Simulation summary

With PET-OMat-S (machine-learned potential), we obtain for cubic Ti3Sn (Pm-3n, #223) a volume per atom of 18.1 Å³ per atom. Calculations on rhombohedral Ba2SeTe (R-3m, #166) (on the lattice of Pb2SeTe) with r²SCAN yield a lowest zone-center optical phonon frequency (negative if imaginary) of 107.7 cm-1, a ⟨ε_∞⟩ of 6.090 and a directionally averaged long-wavelength refractive index of 2.468. Calculations on trigonal Ge2Sn3S7Se3 (P3m1, #156) (on the lattice of Ti2Sn3S7Se3) with r²SCAN+D3(BJ) yield a lowest zone-center optical phonon frequency (negative if imaginary) of 15.00 cm-1. Calculations on triclinic NaAgHgGeSSe3 (P1, #1) (+2% biaxial strain in the (010) plane) with optB88-vdW (remark: doubtful: the gap is so narrow that the bands may be crossed or inverted) yield a calculated bandgap of 0.14 eV.